| Formula | Space group | Case | Functional | Calculated direct gap E_g,dir [eV] |
|---|---|---|---|---|
| orthorhombic zinc monoarsenide | - | - | DFT (r2SCAN) | 0.984 |
| H-LaBO3 | P21/m | (010) surface, 10.3 Å film | PBE+D4 | 3.796 |
| CdBeSSe | R3m | (11-20) surface, 5.8 Å film | PBE0@PBE | 3.949 |
| BaH2 | Pnma | - | HSEsol | 4.249 |